{"compound": "adsorbate-free Ta(110) surface", "system": "ordered monolayer of the phosphonic acid C10H6F17O3P (R-PO(OH)2 → RPO3* + H2, R = 1H,1H,2H,2H-perfluorodecyl), 3.72 molecules per nm², 2 per cell", "method": "rev-vdW-DF2", "remark": "not checked against measurements", "average reaction energy per adsorbate (uncoated surface and gas as reference, negative = favourable) [eV]": -4.63, "SAM formation energy per area vs the unfunctionalized surface and gas-phase precursor (favorable when negative) [eV/nm²]": -17.3, "bare-substrate work function [eV]": 5.06}
{"compound": "cubic aluminum arsenide", "system": "V(As), net spin 1 μB at charge 0 and 0 μB at charge -1", "method": "r2SCAN meta-GGA", "remark": "one charge is never the lowest (negative U); such values missed their lab check", "FWHM at 0 K of the luminescence from hole capture by a centre of charge -1 [eV]": 0.20}
{"compound": "hydroxylated α-Al2O3(0001), with 15.3 bridging OH per nm²", "system": "band of the O-H stretch of hydrogen-bonded OH bonded to two Al (the lower in wavenumber of 2 such; one mode per cell) at the reacting site before the step O-SiMe3* + Al2Me6 → O-Al2Me5* + SiMe4 (earlier: SiMe3(NMe2) binds at O-H and loses NMe2 as HNMe2), 1.4 nm² cell", "method": "r²SCAN+rVV10", "remark": "not checked against measurements", "IR intensity per cell with the field normal to the surface [km/mol]": 0.1}
{"compound": "the reaction Al(C2H5)3* → Al(C2H5)2* + C2H5* on Al-terminated Al3Ta(110) precovered with 7.2 Cl per nm²", "system": "1.4 nm² cell", "method": "r²SCAN+rVV10//rev-vdW-DF2", "remark": "the same calculation in rev-vdW-DF2 missed its lab check on clean surfaces' barriers; the barrier may be far too high, as the path may not begin at the reactant's lowest pose; the surface itself rearranges; counts from the reactant's rearranged layer; the top may be too high, as its layer is in a higher form than the reactant's; may include a further rebuilding of the surface; any barrier to entering the layer is left out", "TS energy vs. gas-phase reactant [eV]": -0.17}
{"compound": "amorphous multicomponent oxide with In, Ga and Zn cations in a mole ratio of 2:3:1", "system": "Ga atom (bonded to 5 O; 3.95 Å from the defect) (the higher in shift of 2 such) at an O vacancy holding one H (charge +1; as H on metal; the missing O was bonded to 1 In, 1 Ga and 1 Zn; nearest metals In at 1.7 Å, Zn at 2.1 Å, Ga at 2.4 Å, In at 3.2 Å and In at 3.4 Å)", "method": "r2SCAN meta-GGA", "remark": "not checked against measurements; a learned potential made the glass; includes a lasting rearrangement of the glass; without the cell's charged background, about 0.2 eV higher per unit of positive charge; with the core hole its sign may differ", "Ga 1s binding energy shift without final-state effects, relative to the Ga average in the defect-free film [eV]": 0.08, "initial-state Ga 1s core-level binding energy shift relative to the same atom in the defect-free structure [eV]": -0.20}
{"compound": "individual Nb atom on an uncovered TaC(100) substrate", "method": "transition-state theory on rev-vdW-DF2 with r²SCAN+rVV10's prefactor", "remark": "the same calculation in r2SCAN+rVV10 missed its lab check on barriers", "hopping rate per path in the easiest direction at 25 °C [s⁻¹]": 1.8e+09, "hopping rate per path in the easiest direction at 100 °C [s⁻¹]": 7e+09, "hopping rate per path in the easiest direction at 250 °C [s⁻¹]": 3.4e+10, "hopping rate per path in the easiest direction at 400 °C [s⁻¹]": 8e+10}
{"compound": "rutile GeO₂ (P42/mnm) with F/(F+O) = 3.12% (2.2×10²¹ cm⁻³)", "system": "periodic array of neutral dopants, at the undoped r2SCAN lattice, no spin-orbit coupling", "method": "LAK on r²SCAN geometries", "remark": "not checked against measurements", "calculated undoped host band gap [eV]": 2.866}
{"compound": "a single Hf adatom at a B step (with a triangular microfacet) of Ir(111)", "method": "transition-state theory on RPBE with r²SCAN+rVV10's prefactor", "remark": "the same calculation in r2SCAN+rVV10 missed its lab check on barriers", "jump rate per path parallel to the step at its foot, 25 °C [s⁻¹]": 120, "jump rate per path parallel to the step at its foot, 100 °C [s⁻¹]": 13000, "jump rate per path parallel to the step at its foot, 250 °C [s⁻¹]": 2.6e+06, "jump rate per path parallel to the step at its foot, 400 °C [s⁻¹]": 4.9e+07}
{"compound": "elementary step CH₃CH₂I* → C₂H₅* + I* on EtCp-covered Ru(0001) (1.9 EtCp nm⁻²)", "system": "1.59 nm² cell", "method": "optB88-vdW//rev-vdW-DF2", "remark": "the same calculation in rev-vdW-DF2 missed its lab check on clean surfaces' barriers; any barrier to entering the layer is left out; further bonds break past the saddle", "TS energy vs. gas-phase reactant [eV]": -1.12}
{"compound": "rutile-structured GeO₂ (110) surface without adsorbates", "system": "etch step CH2F2(g) → CH2F (on 1 O) + F (on 1 Ge) (CH2F2 breaking its C-F bond), 1.07 nm² cell", "method": "r²SCAN+rVV10", "remark": "sensitive to the slab's thickness", "ZPE correction to the activation energy from the adsorbed state [eV]": -0.04, "ZPE correction to the transition-state energy relative to the separated reactants [eV]": 0.01, "zero-point contribution to the adsorption energy of the reactant [eV]": 0.05, "ΔZPE_rxn (separated reactants → product) [eV]": 0.06}
{"compound": "α-cristobalite SiO2(101) with 4.9 single silanols per nm²", "system": "reaction O-Ni(C5H5)* + H2O → O-Ni(OH)* + CpH (co-reactant's ligand exchange; following O-H* + NiCp2 → O-Ni(C5H5)* + CpH; the grafted Ni is bonded to one O of the surface), 1.63 nm² cell", "method": "transition-state theory on HSE06-D3(BJ)//r²SCAN+rVV10", "remark": "r2SCAN+rVV10 missed its lab check on barriers; a higher saddle may lie on the way; the products lie above the transition state", "base-10 logarithm of the rate constant (s⁻¹) at 300 °C, with the adsorbed state as the initial state": 2.6, "base-10 logarithm of the rate constant (s⁻¹) at 400 °C, with the adsorbed state as the initial state": 4.1}
{"compound": "cubic carbon (C)", "space_group": "Fd3̄m, cubic", "system": "N(C)-Be(C) associate, charge +1, spin 1, about C3v symmetry, nucleus: C with 4 C at 1.51 to 1.55 Å, 1.51 Å from the atom with the most spin, mean of 6 alike", "method": "PBEsol on HSE06 geometries", "A_iso(¹³C) [MHz]": -0.47, "axial component b of the carbon-13 hyperfine tensor (A∥ = a + 2b) [MHz]": 1.72, "∫(ρ↑ − ρ↓) dV over the atom's Voronoi cell [electrons]": 0.027}